Computed values

PBEsol+SOC run on rhombohedral Sc2VAlO6 (scandium vanadium aluminum oxide) in R3 finished: largest local spin magnetic moment μ_spin = 1.731 Bohr magnetons, max. abs. orbital moment on a single atom = 0.062 Bohr magnetons
DFT (r2SCAN) run on cubic intermetallic LaScAl2 in Fm-3m finished: density of states within about 0.4 eV of the Fermi energy = 0.451 states/eV per atom
hybrid DFT (HSE06) run on orthorhombic Ca3InNSb2 in Immm finished: density of states within about 0.4 eV of the Fermi energy = 0.079 states/eV per atom
DFT (r2SCAN) run on Zr2Ti3RuN6 in C2/m finished: a = 5.346 Å, b-axis length = 9.243 Å, unit-cell edge length c = 5.382 Å, lattice parameter β (conventional cell) = 109.1 °
PET-OMat-S (machine-learned potential) run on triclinic intermetallic TaW3Co6 in P1 finished: mean atomic volume = 12.8 Å3/atom
PBEsol+DMFT run on Zr4VC2N3 in Imm2, neutral Zr vacancy (site 3 of 4), 30-atom cell finished: highest long-lived on-site d-electron moment in the paramagnetic (PM) phase = 0.315 Bohr magnetons, largest equal-time local magnetic moment of any d shell = 1.806 Bohr magnetons
hybrid DFT (HSE06) run on tetragonal Cr2B (chromium boride) in I4/mcm finished: density of states within about 0.4 eV of the Fermi energy = 0.431 states/eV per atom
DFT (LDA) run on cubic Cr4SnSe8 (chromium tin selenide) in F-43m, neutral Va_{Cr}, 26-atom supercell, elemental reference states (remark: doubtful: it includes the strain energy of another functional's geometry) finished: defect formation energy = 2.01 eV
DFT (r2SCAN) run on Cs2IrOCl5 in Cmcm, F substituting for O, 1 in 4 finished: a = 7.144 Å, b-axis length = 16.69 Å, unit-cell edge length c = 8.692 Å, average distance from the dopant atom to the nearest neighboring atom = 1.937 Å, per-atom volume change ΔV/V0 = -0.018 %
DFT (r2SCAN) run on orthorhombic AgCu2PS4 in Pmn21, Au_{P}, substitution level 1/4 finished: substitution energy E_sub = 2.82 eV
hybrid DFT (HSE06) run on Cs4ClI3 in Cmmm, Ba substituting for Cs (next to 1 Cl and 5 I), 1 in 16 (remark: doubtful: the moment doesn't fit the electron count, so bands are partly filled on this k-mesh) finished: theoretical maximum bandgap in the neighbourhood of the Fermi energy = 4.554 eV, theoretical energy separation between the highest filled and lowest empty states = 0.000 eV, total magnetic moment per cell = 0.686 Bohr magnetons, largest local spin magnetic moment μ_spin = 0.039 Bohr magnetons
DFT-PBEsol run on (100)-oriented monoclinic intermetallic Sr2Ag2Ga surface in C2/c, 15.0 Å thick film finished: WF = 2.47 eV
MS0 run on Rb2YScS4 (rubidium yttrium scandium sulfide), (11-20)-cut slab, approximately 8 Å thick, with K on the outermost Rb sites finished: CBM depth below vacuum = 2.05 eV
PBEsol+SOC run on FePd2Au in P4/mmm, (110) surface, 3.9 Å film finished: E_surf = 1.82 J/m2
DFT (r2SCAN) run on MoWIn2O8 in P-1 finished: ρ = 7.247 g/cm3, mean nearest-neighbour distance = 1.968 Å, a = 4.786 Å, b-axis length = 5.715 Å, unit-cell edge length c = 5.722 Å, avg. distance from W to its 6 NNs = 1.933 Å
HSEsol run on monoclinic Au4In3Sn3Sb2 (gold indium tin antimonide) in Cm, neutral Sn_{Au} (next to 5 In and 3 Sb), 36-atom simulation cell finished: density of states within about 0.4 eV of the Fermi energy = 0.360 states/eV per atom